According to one-shot HSE06 on r2SCAN+rVV10 orbitals and geometries, a free-standing (010) slab of polar orthorhombic (Pca21) Hf0.5Zr0.5O2 with 3 cation layers (polarization along the c axis, alternating Hf/Zr layers, bare surfaces) (remark: not checked against measurements; it may have no barrier to the lower form; only metastable; the k-mesh can miss a band edge) has an electron affinity (EA) from the bulk conduction band minimum, higher-vacuum-level face of 2.86 eV and an electron affinity χ of the lower-E_vac face, referenced to the bulk conduction band minimum of 2.71 eV.
At the r2SCAN+rVV10 level, Ca-doped t-Hf0.5Zr0.5O2 (P42/nmc) with 3.12% cation substitution, 1.56% charge-compensating and 3.12% uncompensated O vacancies per O site (relaxed lattice parameters and positions (zero stress), one Zr16Hf15CaO61 SQS, no configurational averaging) shows a crystal volume per cation-sublattice site of 33.23 Å^3.
According to rev-vdW-DF2, the reaction SiH3SiH2* → SiH3* + SiH2* on Ni-terminated δ-Ni2Si(100) (axes b < a < c) (remark: this method missed its lab check; a bond is so stretched that an adsorbate may be little more than its pieces; the barrier may be too low, as DFT didn't follow the whole path) has a reaction barrier measured from the adsorbed reactant of 0.37 eV.
According to r2SCAN+rVV10, polar orthorhombic (Pca21) ZrO2 with Ti on 6.25% of the cation sites ((111) film at -1% biaxial strain, one quasi-random Zr30Ti2O64 cell, uniform polarization reversal with oxygen crossing the cation planes, through Pbcm) has a V‡ per cation site of 32.65 Å^3 and a calculated band gap (at the transition state) of 3.58 eV.
According to r2SCAN ΔSCF, the boron-boron pair (B_Si–B_Si) in 4H-CSi (4H polytype, charge 0, on the Si site with 4 C at 1.89 to 1.90 Å, atom: B with 3 C at 1.63 to 1.64 Å, part of the defect) (remark: such values missed their lab check, which had only other elements) has a B 1s core-level binding energy shift relative to substitutional B on the Si site in charge state -1 of 0.87 eV, a B 1s BE shift due to initial-state effects, relative to the B-on-Si defect at q = -1 of 0.88 eV and a B 1s XPS shift due to final-state effects (referenced to boron substituting for silicon in the -1 charge state) of -0.01 eV.
At the HSE06 ΔSCF on r2SCAN geometries level, an In atom (neighbours O at 2.07, 2.08, 2.12, 2.18 and 2.30 Å; nearest metal Zn at 3.04 Å) in amorphous In-Zn mixed oxide with a molar In-to-Zn ratio of 1:1 (quenched, defect-free, sample ID 4) (remark: not checked against measurements; a learned potential made the glass) shows a ΔE_B(In 3d) with respect to the pristine-film In average of 0.02 eV.
According to r2SCAN-D4//ωB97X-D3(BJ), the gas-phase dissociative ionization e⁻ + TiClBr3 → TiClBr2 + Br⁺ + 2 e⁻ (remark: not checked against measurements) has an E_th (thermochemical, 0 K) of 15.33 eV.
According to harmonic transition-state theory on RPBE//rev-vdW-DF2, the reaction Al(acac)(CH3)2* → Al(acac)(CH3)* + CH3* on Al/Ir-terminated IrAl(110) (acac: acetylacetonate) (remark: a bond is so stretched that an adsorbate may be little more than its pieces; the reactant is unbound in this method, so this means little) has a log10(k_f/s⁻¹) at 200 °C of 11.2, a log10(k_f/s⁻¹) at 300 °C of 11.6 and a log10(k_f/s⁻¹) at 400 °C of 11.9.
According to r2SCAN on r2SCAN+rVV10 geometries, a surface Ru atom (bonded to 9 Ru, and to 2 C of the adsorbate; 1.1 Å below the adsorbate-free surface's top heavy atom) beside intact adsorbed C2H4 on Ru(0001), with a quarter layer of O in hcp hollows (2×2) (coverage 0.99 per nm²) has a net Bader charge of the ruthenium atom in the ground state of 0.08 e and a q_Bader(Ru) with the core hole (hole charge included) of -0.21 e.
At the r2SCAN+rVV10 level, a Cl atom (in CH3Cl2Si; bonded to Si; one of 2 alike) of reacted SiMeCl3 (split into CH3Cl2Si (on O) and Cl (with no bond to the surface)) on amorphous Al2O3 with 7.2 OH per nm² (coverage 0.90 per nm²) (remark: one small patch, and a learned potential made the glass; the surface is metastable, as it has a lower form; other products may be lower) shows a bonded Cl–Si distance of 2.05 Å and a vertical distance above the highest heavy atom of the adsorbate-free surface of 2.6 Å.
At the PBEsol + Boltzmann transport with a constant mean free path level, D024 Pd3Ti (r2SCAN-optimized geometry) (remark: the same calculation in r2SCAN missed its lab check) shows a Hall carrier concentration n_H at 295 K (from the magnitude of the mean R_H) of 1.08 ×10²² cm⁻³ and a μ_Hall/ℓ (T = 295 K, MFP ℓ in nm) of 1.42 cm²/Vs.
At the r2SCAN+rVV10 level, an O atom (bonded to C, and to Hf of the surface) of intact adsorbed EtCOOH on amorphous HfO2 with 6.7 OH per nm² (coverage 0.84 per nm²) (remark: one small patch, and a learned potential made the glass) shows a bonded O–C distance of 1.23 Å, an O(adsorbate)-Hf(surface) bond distance of 2.34 Å and a vertical distance above the highest heavy atom of the adsorbate-free surface of -1.4 Å.